Computed values

Task: estimate the r²SCAN+rVV10 result for tetragonal Cu2Hg2SiSe5 (space group No. 81) (no spin).
Answer: volume 23.4 Å³/atom